First-principles data

amorphous Si3N4 surface with 4.3 NH2 nm⁻² and 4.3 NH nm⁻², reaction N-H* + Ru(tmm)(CO)3 → N-Ru(CO)3(tmm·H)* (Ru(tmm)(CO)3 = tricarbonyl(trimethylenemethane)ruthenium) at a full inhibitor layer of methanesulfonic acid (bound by MeSO3H + NH2* → CH3SO3* + NH3; 3.4 per nm²), less one molecule per cell,, 1.16 nm² cell by ωB97M-V//r2SCAN+rVV10 (remark: not checked against measurements; its edge-sharing tetrahedra may be unusually reactive; one patch of a glass that a learned potential made; the slab has a lower form) → apparent barrier (transition state vs. separated reactants) 1.33 eV, ΔE‡ (from the adsorbed state) 2.04 eV, inhibitor-induced shift in transition-state energy (inhibited minus uninhibited surface, each at its best site) 0.78 eV, final-state energy with products adsorbed, relative to reactants at infinite separation 0.52 eV
amorphous HfO2 surface with an OH density of 6.7 nm⁻², reaction O-[C3H9Si]* + HfCl4 → O-HfCl3* + [C3H9Si]Cl at a full inhibitor layer of (dimethylamino)trimethylsilane (bound by SiMe3(NMe2) + H* → SiC3H9* + C2H7N; 2.5 per nm²), 1.19 nm² cell by optB88-vdW//r2SCAN+rVV10 (remark: not checked against measurements; one patch of a glass that a learned potential made) → apparent barrier (transition state vs. separated reactants) -0.08 eV, ΔE‡ (from the adsorbed state) 1.06 eV, final-state energy with products adsorbed, relative to reactants at infinite separation -1.27 eV, overall energy change of reaction from isolated reactants to isolated products -0.85 eV
amorphous SiO2 surface with an OH density of 4.1 nm⁻², reaction O-H* + Ti(NMe2)4 → O-Ti(NMe2)3* + HNMe2 (Ti(NMe2)4 = tetrakis(dimethylamido)titanium) at a full inhibitor layer of acetic acid (bound by AcOH + OH* → C2H3O2* + H2O; 3.4 per nm²), 1.45 nm² cell by rev-vdW-DF2//r2SCAN+rVV10 (remark: not checked against measurements; from a constrained structure, not a true saddle; one patch of a glass that a learned potential made; the slab has a lower form) → apparent barrier (transition state vs. separated reactants) 0.43 eV, ΔE‡ (from the adsorbed state) 1.05 eV, inhibitor-induced shift in transition-state energy (inhibited minus uninhibited surface, each at its best site) 1.63 eV
amorphous Al2O3 with 7.2 OH per nm², reaction Si2H6 → SiH2(SiH3)* + H*, 1.11 nm² cell by optB88-vdW//r2SCAN+rVV10 (remark: r2SCAN+rVV10 missed its lab check on barriers; a lower path may exist; one patch of a glass that a learned potential made; the saddle may be that of another motion; the slab has a lower form) → apparent barrier (transition state vs. separated reactants) 0.79 eV
clean W(110) surface, reaction HfCl4 → HfCl3* + Cl* at a full inhibitor layer of hexanethiol (bound by HexSH → C6H13S* + ½ H2; 6.1 per nm²), 1.48 nm² cell by rev-vdW-DF2//r2SCAN+rVV10 (remark: not checked against measurements; a higher saddle may lie on the way; the inhibitors move aside, over an unknown barrier; the top may be a constrained point on the way into the layer) → apparent barrier (transition state vs. separated reactants) 1.87 eV, inhibitor-induced shift in transition-state energy (inhibited minus uninhibited surface, each at its best site) 4.49 eV
clean Ru(0001) surface, reaction Ta(NMe2)5 → C10H29N5Ta* + H* (by C-H scission; Ta(NMe2)5 = pentakis(dimethylamido)tantalum) at a full inhibitor layer of bis(dimethylamino)dimethylsilane (bound by SiMe2(NMe2)2 → SiC6H17N2* + ½ H2; 1.9 per nm²), 1.57 nm² cell by optB88-vdW//r2SCAN+rVV10 (remark: not checked against measurements; an unconfirmed saddle; the inhibitors move aside, over an unknown barrier) → apparent barrier (transition state vs. separated reactants) 0.78 eV, ΔE‡ (from the adsorbed state) 1.70 eV, inhibitor-induced shift in transition-state energy (inhibited minus uninhibited surface, each at its best site) 2.09 eV
bare Mo(110), reaction [C5H7O2]* + Ru(tmm)(CO)3 → [C5H7O2]Ru(tmm)(CO)2* + CO (Ru(tmm)(CO)3 = tricarbonyl(trimethylenemethane)ruthenium) at a full inhibitor layer of acetylacetone (enol) (bound by Hacac → C5H7O2* + ½ H2; 3.3 per nm²), less one molecule per cell,, 1.54 nm² cell by rev-vdW-DF2//r2SCAN+rVV10 (remark: not checked against measurements; from a constrained structure, not a true saddle; the constraint may raise the top) → apparent barrier (transition state vs. separated reactants) 0.88 eV, ΔE‡ (from the adsorbed state) 1.28 eV